Calculated properties

At the DFT-LDA level, CaMgIn2 (Fm-3m) shows a bulk modulus B of 47 GPa.
At the PET-OMAD-S (machine-learned potential) level, CdAlSbSe (R3m) shows a bulk modulus B of 50 GPa.
At the vdW-DF-cx level, AuSnSb (P3m1) shows a bulk modulus B of 69 GPa.
At the GGA-PBEsol level, Mg6Ir2Cu (P-3m1) shows a bulk modulus B of 87 GPa.
According to GGA-PBEsol, K3AgC4N4 (R3c) has a bulk modulus B of 14 GPa.
At the MACE-MPA-0 (machine-learned potential) level, FeNiSi2 (P4/mmm) shows a bulk modulus B of 255 GPa.
According to GGA-PBEsol, Nb6C2N (P312) has a bulk modulus B of 264 GPa.
According to PET-OMAD-S+D3(BJ) (machine-learned potential), ordered Mg0.25Cd0.25Zn0.5S (I-42m) has a bulk modulus B of 71 GPa.